Calculated properties

| formula | symmetry | functional | result |
|---|---|---|---|
| Y3Zn2Ga4 | C2/m | r2SCAN | mean Bader atomic volume of yttrium 16.5 Å³; mean Bader atomic volume of zinc 19.5 Å³; mean Bader atomic volume of gallium 23.4 Å³ |
| ScHf₃Cu₂ | P4mm | r2SCAN | mean Bader atomic volume of scandium 12.8 Å³; mean Bader atomic volume of hafnium 19.6 Å³; mean Bader atomic volume of copper 19.7 Å³ |